We ran PBE on Ru6PbGe (No. 187) and found that its formation enthalpy is 0.39 eV per atom.